{"formula": "trigonal ordered ZrSSe0.5Te0.5", "sg": "P3m1", "xc": "r2SCAN+D3(BJ)", "density [g/cm³]": 4.950, "mean distance to the nearest neighbour [Å]": 2.660, "lattice constant a [Å]": 3.763, "lattice constant c [Å]": 12.39, "mean distance from the Zr site to its 6 nearest neighbours [Å]": 2.680}
{"formula": "monoclinic Ca2ZrSnN4", "sg": "P2/m", "case": "at 4 GPa", "xc": "r²SCAN", "computed band gap [eV]": 1.49}
{"formula": "orthorhombic magnesium selenate (MgSeO4)", "sg": "Pmn21", "xc": "MN12-L", "computed smallest direct gap [eV]": 4.730}
{"formula": "trigonal ScZn2", "sg": "P-3m1", "xc": "r2SCAN+SOC", "density of states within about 0.2 eV of the Fermi level [states/eV per atom]": 0.518}
{"formula": "Rb2K2BeAs2", "sg": "R-3m", "xc": "HISS", "mean electron effective mass [m_e]": 0.29}
{"formula": "tetragonal Ti4MoCu3", "sg": "P4/mmm", "xc": "GGA-PBEsol", "density [g/cm³]": 6.897, "mean distance to the nearest neighbour [Å]": 2.648, "lattice constant a [Å]": 3.113, "lattice constant c [Å]": 11.88, "mean distance from the Cu site to its 8 nearest neighbours [Å]": 2.657}
{"formula": "monoclinic Zn3SSe2", "sg": "Cc", "xc": "OFR2", "computed band gap [eV]": 1.67}
{"formula": "1T-vanadium(IV) selenide", "xc": "r2SCAN+D3(BJ)", "density of states within about 0.2 eV of the Fermi level [states/eV per atom]": 0.519, "mean Fermi velocity [10⁵ m/s]": 1.786, "spin polarisation near the Fermi level [%]": 83.82, "largest spin moment on one atom [μB]": 1.300}
{"formula": "Au3NbSe2STe", "sg": "Cm", "xc": "MS1", "mean electron effective mass [m_e]": 0.23}
{"formula": "tetragonal ordered In0.4Ga0.4Al0.2P", "sg": "I-4m2", "xc": "HISS", "volume [Å³/atom]": 22.0}
{"formula": "tetragonal NaBaSeF", "sg": "P4/nmm", "xc": "r²SCAN", "remark": "doubtful", "birefringence (extraordinary less ordinary index)": -0.085}
{"formula": "Hf2ZrSe4Te2", "sg": "P3m1", "xc": "r2SCAN+D3(BJ)", "volume [Å³/atom]": 27.1}
{"formula": "MgCu2Zn", "sg": "P4/mmm", "xc": "TM", "density of states within about 0.2 eV of the Fermi level [states/eV per atom]": 0.263}
{"formula": "tetragonal Ba3Hf2O7", "sg": "I4/mmm", "case": "+1.5% equibiaxial strain in (100)", "xc": "r²SCAN", "computed smallest direct gap [eV]": 4.259}
{"formula": "tetragonal Ti3Cu4", "sg": "I4/mmm", "case": "ε_[001] = +1%, uniaxial", "xc": "EAM (force field)", "remark": "doubtful: it relaxed to a cell whose proportions differ from the given one's by over 8%", "lowest optical phonon at the zone centre (negative if imaginary) [cm⁻¹]": 97.51}
{"formula": "Al2InP3", "sg": "P6322", "xc": "GFN1-xTB (tight binding)", "lowest optical phonon at the zone centre (negative if imaginary) [cm⁻¹]": 79.18}
{"formula": "monoclinic Y2NBr3", "sg": "C2/m", "xc": "GGA-PBEsol", "transverse speed of sound in a polycrystal [km/s]": 1.600, "elastic Debye temperature [K]": 178.0}
{"formula": "rhombohedral ZrSi3C4", "sg": "R3m", "xc": "GFN1-xTB (tight binding)", "lowest optical phonon at the zone centre (negative if imaginary) [cm⁻¹]": 68.27}
{"formula": "tetragonal AuGaSnS4", "sg": "I-4", "xc": "PET-OMAD-S (machine-learned potential)", "volume [Å³/atom]": 22.9}
{"formula": "orthorhombic CaAlGa2", "sg": "Cmcm", "xc": "r²SCAN", "density of states within about 0.2 eV of the Fermi level [states/eV per atom]": 0.342}
{"formula": "monoclinic AgSeO3", "sg": "P21/m", "case": "+1.5% equibiaxial strain in (001)", "xc": "MACE-MPA-0 (machine-learned potential)", "volume [Å³/atom]": 13.9}
{"formula": "monoclinic ordered BaSn0.5Ge0.5O3", "sg": "P21", "xc": "r²SCAN", "static dielectric constant": 11.0}
{"formula": "Cu2ZrTe3", "sg": "C2/m", "xc": "GGA-PBEsol", "volume [Å³/atom]": 24.0}
{"formula": "orthorhombic Na2LiTlI4", "sg": "Cmmm", "xc": "GGA-PBEsol", "hole mass (harmonic mean over directions) [m_e]": 0.789, "shear modulus (Hill average) [GPa]": 8.79, "Young's modulus (Hill average) [GPa]": 22.78, "highest zone-centre vibration of the computed cell [cm⁻¹]": 200.0, "Poisson's ratio (Hill average)": 0.296, "longitudinal speed of sound in a polycrystal [km/s]": 2.508}